When La2AcPuO8 (P2/m) is calculated with r2SCAN+U, the local magnetic moment on Pu is 1.26 μ_B.
When Pu2Fr3Cl8 (P-1) is calculated with r2SCAN+U, the local magnetic moment on Pu is 5.09 μ_B.
When Mn3RhPt4 (Cmmm) is calculated with r2SCAN, the shortest Mn–Pt bond length is 2.68 Å and the shortest Mn–Rh bond length is 2.70 Å.
When SnH4 (C2/c) is calculated with HSE06, the theoretical Eg^dir is 6.23 eV, the theoretical Eg^SOC is 5.82 eV and the theoretical direct gap Eg,dir with spin-orbit coupling included is 6.22 eV.